Simulation summary

Formula & Space group & Case & Theory & Remark & Result \\
\hline
the reaction TiCpCl3(g) + 4 SiH2I2(g) → TiSi2(s) + CpH(g) + 3/2 SiCl2(g) + 1/2 SiI2(g) + 7 HI(g) & - & - & RPBE//rev-vdW-DF2 & this method missed its lab check, putting depositions too far uphill & electronic reaction energy 7.60 eV; reaction free energy with each gas at 1 bar (200 °C) 4.11 eV; reaction free energy with each gas at 1 bar (300 °C) 3.46 eV; reaction free energy with each gas at 1 bar (400 °C) 2.81 eV \\
gaseous RuOCl & - & name: chlorooxoruthenium & B2GP-PLYP-D3(BJ)//ωB97X-D3(BJ) & not checked against measurements; a ground state's spin is unsure & adiabatic ionization energy 8.80 eV; adiabatic electron affinity 2.37 eV \\
amorphous form of In$_{2}$O$_{3}$ & - & In atom (bonded to 5 O; 2.34 Å from the defect) at an O vacancy (charge +2; the missing O was bonded to 4 In; nearest metals In at 2.2 Å, In at 2.3 Å, In at 2.3 Å, In at 2.7 Å and In at 3.6 Å) & r2SCAN meta-GGA & not checked against measurements; a learned potential made the glass; includes a lasting rearrangement of the glass; without the cell's charged background, about 0.2 eV higher per unit of positive charge; with the core hole its sign may differ & initial-state In 1s binding-energy shift (relative to its element's mean in the defect-free film) 0.29 eV; initial-state In 1s binding-energy shift (relative to the same atom without the defect) 0.15 eV \\
5-layer stack of WSe2 in AbA CaC AcA BaB AbA stacking & - & bottom-up stacking notation, uppercase anions & rev-vdW-DF2 & not checked against measurements & spacing between the facing atomic planes of layers 1 and 2 (from the bottom) 3.186 Å; spacing between the facing atomic planes of layers 2 and 3 (from the bottom) 3.178 Å; spacing between the facing atomic planes of layers 3 and 4 (from the bottom) 3.186 Å; spacing between the facing atomic planes of layers 4 and 5 (from the bottom) 3.177 Å \\
an isolated pair of neutral Nb and Au atoms & - & lowest electronic state found, head-on collision, by centre-of-mass energy & scalar-relativistic ωB97M-V & not checked against measurements & distance of closest approach (at 1000 eV) 0.730 Å; distance of closest approach (at 3000 eV) 0.533 Å \\
B(OH)$_{2}$(NHBH$_{2}$) + H$_{3}$PO$_{4}$ → BH$_{2}$(NH$_{2}$) + P(O)(OH)$_{2}$(OB(OH)$_{2}$) in aqueous solution & - & un-ionized molecules at 1 M in pure water, without explicit solvation & r2SCAN-D4/SMD//B3LYP-D4 & checked against only a few measurements & Gibbs energy of reaction at 25 °C -29.7 kJ/mol \\
Al$_{3}$Nb & I4/mmm, #139 & titanium dopant on a niobium site, D0₂₂ phase & RPBE + defect scattering theory & not checked against measurements; only the initial slope, as a whole at.% may add far less; may not be converged with the cell's size & residual resistivity in the dilute limit (averaged over directions) 76.4 μΩ cm per at.% \\
OH-terminated α-cristobalite SiO$_{2}$(101) bearing 4.9 single Si–OH groups per square nanometer & - & O atom (in AlCl3HHfO2; bonded to Al and Hf) of the adsorbed product of the step Al-O-H* + HfCl4 → Al-O-HfCl3* + HCl (earlier: AlMe3 monomer binds at O-H and loses Me as CH4, then H2O replaces the grafted group's Me with OH, releasing CH4 (twice)), surface coverage 0.61 nm⁻² & r2SCAN+rVV10 & the product may have lower forms & bond length O-Al 1.73 Å; bond length O-Hf 1.86 Å; height above the adsorbate-free surface's top heavy atom 1.6 Å \\